First-principles data

compound	space group	case	theory	remark	substitution energy [eV]
PtNi3Al4	C2/m	Pb substituting for Pt, 1 in 4	PET-MAD-S 1.6 (machine-learned potential)	-	4.88
SnReS₄	P6̄m2, No. 187	iodine-for-sulfur substitution (next to 3 Re), on 1 of 16 sublattice sites	MACE-MPA-0 (machine-learned potential)	doubtful: it includes the strain energy of another functional's geometry	0.58
YCo₂B₂	I4/mmm, No. 139	manganese-for-cobalt substitution, on 1 of 10 sublattice sites	MACE-MPA-0 (machine-learned potential)	-	0.54
Y₃Sc₂AlN₆	P3m1, No. 156	lead-for-scandium substitution (site 2 of 2), on 1 of 6 sublattice sites	PBE	-	6.63
CsKHCl	P4mm	Se substituting for Cl, 1 in 8	r²SCAN+D3(BJ)	doubtful: it includes the strain energy of another functional's geometry	3.25
Mg3CdZn2O6	P3m1	F substituting for O (site 4 of 6), 1 in 18	revPBE	doubtful: it includes the strain energy of another functional's geometry	-0.29
ordered Ge₀.₁₂₅Si₀.₈₇₅	R3m, No. 160	nitrogen-for-germanium substitution, on 1 of 4 sublattice sites	PET-OMat-S (machine-learned potential)	-	1.22
LaSbTe	Cmme, No. 67	niobium-for-antimony substitution, +0.8% biaxial strain in the (110) plane (indexed on the ordered cell), 1 in 8	PET-MAD-S 1.6 (machine-learned potential)	-	3.38
nickel monoaluminide	R3̄m, No. 166	cadmium-for-aluminum substitution, on 1 of 16 sublattice sites	PBE	-	1.61
B5P3As2	Imm2	Se substituting for P (site 2 of 2), 1 in 9	WC	doubtful: it includes the strain energy of another functional's geometry	2.23
Al3InGa2P3As3	Cm	Sn substituting for P (site 1 of 2), 1 in 9	LDA	doubtful: it includes the strain energy of another functional's geometry	2.08
ordered YCI₀.₅Br₀.₅	-	chlorine-for-bromine substitution in a sheet, on 1 of 4 sublattice sites	PBE	-	-0.38